Within RPBE+D4, diffusion of Mo atoms in bulk Mo (remark: the same calculation in r2SCAN missed its lab check) is found to have a migration barrier of the Mo self-interstitial of 0.05 eV.

Within RPBE ΔSCF on r2SCAN+rVV10 geometries, a surface Ti atom (bonded to 8 Si, and to N of the adsorbate; 0.1 Å above the adsorbate-free surface's top heavy atom) beside intact adsorbed MeNH2 on clean C54-TiSi2(001) (surface coverage 0.64 nm⁻²) (remark: its lab check passed, but had no case like this; the thin slab distorts; the surface is metastable, as it has a lower form; its calibration, in a metal, may not carry over) is found to have a Ti 2p3/2 binding energy (referenced to the Fermi level, calibrated to one measured line) of 454.00 eV.

Within r2SCAN meta-GGA, strontium replacing hafnium neighboring tantalum replacing hafnium (Sr(Hf)–Ta(Hf)) in baddeleyite-type HfO2 (charge-state-specific ground-state geometry) (remark: its two charges lie on unlike sites or axes; not checked against measurements) is found to have a (0/-) thermodynamic transition level above the valence band edge of 0.29 eV, a ∂(ε(0/-1) − E_VBM)/∂P of 2 meV/GPa and a pressure coefficient of E_C − ε(0/-1) of 4 meV/GPa.

Within r2SCAN on r2SCAN+rVV10 geometries, a Cl atom (bonded to W; accepting an H bond from O; one of 2 alike) of intact adsorbed WCl5 on α-cristobalite SiO2(101) with 4.9 Q³ silanols/nm² (surface coverage 0.61 nm⁻²) is found to have a Bader charge on Cl in the ground state of -0.53 e, a Q_Bader of Cl (final state, incl. core-hole charge) of 0.08 e and an adsorbate's uptake of Bader electrons in response to core ionisation (overstates the charge transfer) of 0.09.